compound, space group, system, theory, result
beta-Sr2GeN2, -, "(110) slab, 4.8 Å film", PET-OMAD-S (machine-learned potential), surface energy γ 0.69 J m⁻²
GaS2, P-1, "Cd-for-Ga substitution, 1 in 12", HISS, computed largest eigenvalue gap in the neighborhood of the Fermi level 1.465 eV; computed ε(lowest unoccupied) − ε(highest occupied) 1.050 eV; M_tot per cell 1 Bohr magnetons; highest spin moment of any atom 0.269 Bohr magnetons